Computed values

| crystal | space group | system | method | remark | result |
|---|---|---|---|---|---|
| Au₃Sn₆BiSb₂ | #12 | - | PET-OMat-S (machine-learned potential) | - | mean atomic volume 27 Å^3/atom |
| HfS (hafnium monosulfide) | #109 | -2% equibiaxial strain in (001) | r2SCAN meta-GGA | without LO-TO splitting | highest-frequency Γ mode without LO–TO splitting 366 cm⁻¹ |
| InAu₂AsS₄ | #1 | with the lattice vectors of InAu₂AsSe₄ | DFT (PBEsol) | doubtful | mean distance to the closest neighbouring atom 2.319 Å |
| PbSnSeTe | C2/m | - | HSE06 hybrid DFT | - | enthalpy of formation -0.4 eV per atom |
| ScNiF₆ | #148 | - | PET-OMat-S (machine-learned potential) | without LO-TO splitting | highest-frequency Γ mode without LO–TO splitting 638 cm⁻¹ |
| CaMnS₂O₈ | #12 | with the lattice vectors of CaCoS₂O₈ | LAK | - | largest on-site spin moment 4.590 Bohr magnetons |
| LaGaSe₂ | #6 | - | DFT (PBEsol) | - | lattice parameter a 4.134 Å; unit-cell parameter b 4.234 Å; unit-cell edge length c 5.810 Å; ρ_calc 6.375 g cm⁻³; mean distance to the closest neighbouring atom 2.673 Å; angle β between the conventional lattice vectors a and c 110.2 degrees |
| BaScZn₂Ge₂ | #164 | - | DFT (PBEsol) | doubtful | ħω_p,c 2.189 eV; ρ × λ parallel to the c axis 41.90 10⁻¹⁶ Ω m² |
| Na3Cd2Cl7 | I4/mmm | - | vdW-DF-C09 | - | harmonic average of the effective mass of holes over crystal directions 1.737 mₑ |
| Y₃PdZn₂ | #123 | - | DFT (PBEsol) | - | bulk modulus B_0 76 GPa |
| 1T-NiTe2 | P-3m1 | - | PET-OMAD-S (machine-learned potential) | - | elastic stiffness c44 21.24 GPa; max. Γ phonon freq. (computed cell) 226.8 cm⁻¹; Poisson's ratio from the Hill-averaged bulk and shear moduli 0.320; polycrystalline longitudinal elastic wave velocity v_l 3.622 km/s; polycrystalline shear wave velocity 1.865 km/s; elastic-constant Debye temperature T_D 222.0 K |
| In₆P₃NSb₂ | #156 | - | PET-OMat-S (machine-learned potential) | - | bulk modulus B_0 49 GPa |